Computed values

We ran hybrid DFT (HSE06) on LaPt3 [Pm-3m, cubic] (keeping the LaSn3 lattice) (remark: doubtful) and found that its mean Fermi velocity is 6.621 10⁵ m/s. When Y2NiMg [P4/mmm, tetragonal] is calculated with LDA (VWN)+SOC (remark: doubtful), the mean Fermi velocity is 3.698 10⁵ m/s. We ran DFT (r2SCAN) on EuGe2-type BaSi2 (at 2 GPa) (remark: doubtful) and found that its mean Fermi velocity is 5.764 10⁵ m/s. When AuInAg2 [P4/mmm, tetragonal] is calculated with WC (remark: doubtful), the mean Fermi velocity is 9.812 10⁵ m/s. We ran DFT (r2SCAN) on CaCd2In [Fm-3m, cubic] (keeping the CaAg2In lattice) (remark: doubtful) and found that its mean Fermi velocity is 10.85 10⁵ m/s. We ran N12-SX on Zr2MgAl [Cmmm] (remark: doubtful) and found that its mean Fermi velocity is 4.304 10⁵ m/s. We ran DFT (LDA) on MgTiPt2 [P4/mmm, tetragonal] (remark: doubtful) and found that its mean Fermi velocity is 3.991 10⁵ m/s. We ran DFT-PBEsol on Zr2TiAu [P4/mmm, tetragonal] (biaxially strained by +0.8% in the (100) plane) (remark: doubtful) and found that its mean Fermi velocity is 2.538 10⁵ m/s. We ran r2SCAN+SOC on La2YGa [P4/mmm, tetragonal] and found that its mean Fermi velocity is 3.186 10⁵ m/s. When Ir3Ru [Pm-3m, cubic] is calculated with DFT (LDA) (remark: doubtful), the mean Fermi velocity is 6.598 10⁵ m/s. When PtRh [Pmmn] is calculated with r2SCAN+SOC (remark: doubtful), the mean Fermi velocity is 3.102 10⁵ m/s. When Ni2CuIn [P4/mmm, tetragonal] is calculated with MS-B86bl (remark: doubtful), the mean Fermi velocity is 3.764 10⁵ m/s. When LaCu [R-3m, rhombohedral] (keeping the SrCu lattice) is calculated with MS1 (remark: doubtful), the mean Fermi velocity is 2.689 10⁵ m/s. When MgSn [Pm-3m, cubic] is calculated with r2SCAN+SOC (remark: doubtful), the mean Fermi velocity is 13.38 10⁵ m/s. When NbTa2Mo [F-43m, cubic] (keeping the NbW2Mo lattice) is calculated with BLYP (remark: doubtful), the mean Fermi velocity is 5.882 10⁵ m/s. When WMoNi2 [Pm, monoclinic] is calculated with DFT (r2SCAN) (remark: doubtful), the mean Fermi velocity is 3.290 10⁵ m/s. We ran hybrid DFT (HSE06) on Heusler ZrPd2Al [Fm-3m] (+3% biaxial strain in the (001) plane, other dimensions held) and found that its mean Fermi velocity is 4.910 10⁵ m/s, its energy relative to the unstrained cell is 28.95 meV/atom and its mean in-plane stress, positive in tension is 8.653 GPa. When Pd2AgSn [P4/mmm, tetragonal] is calculated with OFR2 (remark: doubtful), the mean Fermi velocity is 6.814 10⁵ m/s. When MgYAuGa [F-43m, cubic] (+2% uniaxial deformation along [110], cell otherwise fixed) is calculated with DFT (r2SCAN), the mean Fermi velocity is 8.766 10⁵ m/s, the energy relative to the unstrained cell is 3.133 meV/atom and the uniaxial stress, positive in tension is 2.379 GPa. We ran hybrid DFT (HSE06) on LuSi [Cmcm, orthorhombic] (keeping the HfSi lattice) (remark: doubtful) and found that its mean Fermi velocity is 5.555 10⁵ m/s. We ran hybrid DFT (HSE06) on InSn [P4/mmm, tetragonal] (remark: doubtful) and found that its mean Fermi velocity is 12.44 10⁵ m/s. When VAgAl2 [P4/mmm, tetragonal] is calculated with DFT (r2SCAN) (remark: doubtful), the mean Fermi velocity is 4.092 10⁵ m/s. When WMoAl2 [Pm, monoclinic] (keeping the WMoNi2 lattice) is calculated with DFT-PBEsol (remark: doubtful), the mean Fermi velocity is 5.262 10⁵ m/s. We ran DFT-PBEsol on Ca2InSn [P4/mmm, tetragonal] (remark: doubtful) and found that its mean Fermi velocity is 6.634 10⁵ m/s.